## amorphous InGaZnO4 (cooled at 3 K/ps), O atom (neighbours Ga at 1.94 Å (which has 5 O), Zn at 2.01 Å (4 O), In at 2.06 Å (4 O); 2.79 Å from the defect) at an O vacancy (charge 0; the missing O was bonded to 1 Ga and 2 Zn; nearest metals Ga at 1.4 Å, Zn at 1.8 Å, Zn at 1.9 Å, Ga at 2.9 Å and Ga at 3.0 Å), 1 eV broadening, energy scale calibrated to ZnO's measured peak
r²SCAN with a full core hole results
remark: such values missed their lab check; a learned potential made the glass
E_onset (O K-edge, σ = 0.25 Mb): 531.11 eV
centre of gravity of the oxygen K-edge X-ray absorption spectrum over 528–548 eV: 538.63 eV
X-ray absorption peak energy Ep (O K edge, 1st of 3 peaks): 534.6 eV
energy position of oxygen K-edge XANES peak 2 of 3: 539.1 eV
position of the 3rd of 3 oxygen K-edge X-ray absorption peaks: 547.4 eV

## non-crystalline In–Ga–Zn oxide with [In]:[Ga]:[Zn] = 4:1:1, O atom (neighbours Ga at 1.82 Å (which has 4 O), Zn at 1.85 Å (4 O), In at 2.22 Å (4 O); 3.37 Å from the defect) at an O vacancy (charge 0; the missing O was bonded to 3 In and 1 Ga; nearest metals Ga at 1.5 Å, In at 1.8 Å, In at 2.3 Å, In at 2.8 Å and In at 3.8 Å), 1 eV smearing, energy calibration from the experimental ZnO peak position
LAK with a full core hole on r²SCAN geometries results
remark: such values missed their lab check; a learned potential made the glass
E_onset (O K-edge, σ = 0.25 Mb): 531.77 eV
centre of gravity of the oxygen K-edge X-ray absorption spectrum over 528–548 eV: 538.78 eV
X-ray absorption peak energy Ep (O K edge, 1st of 5 peaks): 533.0 eV
energy position of oxygen K-edge XANES peak 2 of 5: 534.9 eV
position of the 3rd of 5 oxygen K-edge X-ray absorption peaks: 536.6 eV
O K-edge XANES peak energy (peak 4 of 5): 538.8 eV

## amorphous In-Ga-Zn oxide (In:Ga:Zn = 3:1:1), O atom (neighbours In at 2.12 Å (which has 6 O), In at 2.19 Å (5 O), In at 2.20 Å (6 O), In at 2.25 Å (6 O)), defect-free, quenched sample 3, 1 eV broadening, energy scale calibrated to ZnO's measured peak
r²SCAN with half a core hole results
remark: such values missed their lab check; a learned potential made the glass
E_onset (O K-edge, σ = 0.25 Mb): 531.70 eV
centre of gravity of the oxygen K-edge X-ray absorption spectrum over 528–548 eV: 538.41 eV
X-ray absorption peak energy Ep (O K edge, 1st of 2 peaks): 533.7 eV
energy position of oxygen K-edge XANES peak 2 of 2: 538.7 eV

## non-crystalline In-Ga oxide of metal composition In:Ga = 3:1, O atom (neighbours In at 2.03 Å (which has 5 O), In at 2.10 Å (6 O), In at 2.10 Å (6 O)), undefected host, quenched structure no. 4, broadening width 1 eV, energies corrected to reproduce the experimental peak in ZnO
r²SCAN with half a core hole results
remark: such values missed their lab check; a learned potential made the glass
E_onset (O K-edge, σ = 0.25 Mb): 531.48 eV
centre of gravity of the oxygen K-edge X-ray absorption spectrum over 528–548 eV: 538.22 eV
X-ray absorption peak energy Ep (O K edge, 1st of 2 peaks): 533.0 eV
energy position of oxygen K-edge XANES peak 2 of 2: 538.0 eV

## non-crystalline In-Zn oxide of metal composition In:Zn = 1:1, random O atom, defect-free
LAK with a full core hole on r²SCAN geometries results
remark: such values missed their lab check; a learned potential made the glass
photon energy at which the O K-edge absorption cross-section rises to 0.25 Mb (mean of 32 sites, 1 eV broadening, calibrated on the experimental ZnO peak): 531.56 eV
min E_onset of the O K edge (32 sites, σ_abs = 0.25 Mb, broadening 1 eV, aligned to exp. ZnO peak): 530.71 eV
highest O K-edge XAS onset energy among 32 sites (at a cross section of 0.25 Mb, broadened by 1 eV, aligned to the experimental ZnO peak): 532.29 eV
O K-edge onset std. dev. (1σ, 32 sites): 0.41 eV
mean O K-edge onset energy of the 10 sites coordinated by 2 In and 2 Zn (at a cross section of 0.25 Mb, 1 eV broadening, aligned to the experimental ZnO peak): 531.81 eV
mean O K-edge onset energy of the 9 sites coordinated by 3 In and 1 Zn (at a cross section of 0.25 Mb, 1 eV broadening, aligned to the experimental ZnO peak): 531.49 eV

## amorphous In-Ga-Zn oxide (In:Ga:Zn = 2:2:1), O atom (neighbours In at 2.08 Å (which has 5 O), In at 2.13 Å (5 O), In at 2.13 Å (6 O)), defect-free, quenched sample 1, 1 eV broadening, energy scale calibrated to ZnO's measured peak
r²SCAN with a full core hole results
remark: such values missed their lab check; a learned potential made the glass
E_onset (O K-edge, σ = 0.25 Mb): 531.06 eV
centre of gravity of the oxygen K-edge X-ray absorption spectrum over 528–548 eV: 538.26 eV
X-ray absorption peak energy Ep (O K edge, 1st of 2 peaks): 532.4 eV
energy position of oxygen K-edge XANES peak 2 of 2: 536.9 eV

## non-crystalline In–Ga–Zn oxide with [In]:[Ga]:[Zn] = 1:1:4, O atom (neighbours Zn at 1.95 Å (which has 4 O), In at 2.09 Å (5 O), In at 2.15 Å (6 O), Zn at 2.31 Å (5 O)), undefected host, quenched structure no. 1, broadening width 1 eV, energies corrected to reproduce the experimental peak in ZnO
LAK with a full core hole on r²SCAN geometries results
remark: such values missed their lab check; a learned potential made the glass
E_onset (O K-edge, σ = 0.25 Mb): 531.78 eV
centre of gravity of the oxygen K-edge X-ray absorption spectrum over 528–548 eV: 538.23 eV
X-ray absorption peak energy Ep (O K edge, 1st of 4 peaks): 534.1 eV
energy position of oxygen K-edge XANES peak 2 of 4: 536.0 eV
position of the 3rd of 4 oxygen K-edge X-ray absorption peaks: 543.9 eV
O K-edge XANES peak energy (peak 4 of 4): 547.0 eV

## non-crystalline In–Ga–Zn oxide with [In]:[Ga]:[Zn] = 1:3:2, O atom (neighbours Ga at 1.84 Å (which has 4 O), Ga at 1.84 Å (4 O), Zn at 2.00 Å (4 O)), quenched configuration 1, free of defects, after an energy-lowering rearrangement, broadening width 1 eV, measured ZnO peak used as the energy calibration standard
LAK with a full core hole on r²SCAN geometries results
remark: such values missed their lab check; a learned potential made the glass
E_onset (O K-edge, σ = 0.25 Mb): 532.55 eV
centre of gravity of the oxygen K-edge X-ray absorption spectrum over 528–548 eV: 538.57 eV
X-ray absorption peak energy Ep (O K edge, 1st of 3 peaks): 534.9 eV
energy position of oxygen K-edge XANES peak 2 of 3: 536.8 eV
position of the 3rd of 3 oxygen K-edge X-ray absorption peaks: 546.8 eV

## amorphous In-Ga-Zn oxide (In:Ga:Zn = 1:1:2), O atom (neighbours Ga at 1.86 Å (which has 4 O), Zn at 2.09 Å (3 O), In at 2.12 Å (6 O), Zn at 2.13 Å (4 O); 3.5 Å from the defect) at an O vacancy (charge 0; the missing O was bonded to 3 In and 1 Zn; nearest metals In at 1.8 Å, Zn at 1.8 Å, In at 2.2 Å, In at 2.9 Å and Zn at 3.7 Å), 1 eV broadening, energy scale calibrated to ZnO's measured peak
LAK with a full core hole on r²SCAN geometries results
remark: such values missed their lab check; a learned potential made the glass
E_onset (O K-edge, σ = 0.25 Mb): 532.60 eV
centre of gravity of the oxygen K-edge X-ray absorption spectrum over 528–548 eV: 538.32 eV
X-ray absorption peak energy Ep (O K edge, 1st of 2 peaks): 534.4 eV
energy position of oxygen K-edge XANES peak 2 of 2: 536.1 eV

## amorphous In-Ga-Zn oxide (In:Ga:Zn = 4:2:3), O atom (neighbours Zn at 1.98 Å (which has 4 O), Zn at 2.03 Å (4 O), In at 2.15 Å (5 O), In at 2.28 Å (4 O); 2.82 Å from the defect) at an O vacancy (charge 0; the missing O was bonded to 2 In and 2 Zn; nearest metals In at 2.1 Å, Zn at 2.1 Å, Zn at 2.6 Å, In at 3.2 Å and In at 3.5 Å), 1 eV broadening, energy scale calibrated to ZnO's measured peak
r²SCAN with a full core hole results
remark: such values missed their lab check; a learned potential made the glass; it may ionize in a larger cell; includes a lasting rearrangement of the glass
E_onset (O K-edge, σ = 0.25 Mb): 530.99 eV
centre of gravity of the oxygen K-edge X-ray absorption spectrum over 528–548 eV: 538.20 eV
X-ray absorption peak energy Ep (O K edge, 1st of 3 peaks): 533.7 eV
energy position of oxygen K-edge XANES peak 2 of 3: 535.2 eV
position of the 3rd of 3 oxygen K-edge X-ray absorption peaks: 538.3 eV

## amorphous In-Ga-Zn oxide (In:Ga:Zn = 3:1:2), O atom (neighbours Ga at 1.84 Å (which has 4 O), Zn at 1.94 Å (4 O), In at 2.13 Å (6 O)), defect-free, quenched sample 2, 1 eV broadening, energy scale calibrated to ZnO's measured peak
LAK with a full core hole on r²SCAN geometries results
remark: such values missed their lab check; a learned potential made the glass
E_onset (O K-edge, σ = 0.25 Mb): 532.14 eV
centre of gravity of the oxygen K-edge X-ray absorption spectrum over 528–548 eV: 538.37 eV
X-ray absorption peak energy Ep (O K edge, 1st of 3 peaks): 534.1 eV
energy position of oxygen K-edge XANES peak 2 of 3: 536.9 eV
position of the 3rd of 3 oxygen K-edge X-ray absorption peaks: 540.2 eV

## non-crystalline In–Ga–Zn oxide with [In]:[Ga]:[Zn] = 2:1:2, mean spectrum of 8 random O atoms, undefected host, quenched structure no. 3, broadening width 1 eV, energies corrected to reproduce the experimental peak in ZnO
LAK with a full core hole on r²SCAN geometries results
remark: such values missed their lab check; a learned potential made the glass
E_onset (O K-edge, σ = 0.25 Mb): 531.90 eV
centre of gravity of the oxygen K-edge X-ray absorption spectrum over 528–548 eV: 538.52 eV
energy of the absorption maximum in the single-peaked O K-edge spectrum: 534.8 eV